First-principles data

We ran r2SCAN+rVV10 on BaZr4S8 (barium zirconium sulfide) (R-3m) and found that its mean Bader basin volume (Ba) is 29.2 Å³, its mean Bader basin volume (Zr) is 12.7 Å³ and its mean Bader basin volume (S) is 30.4 Å³.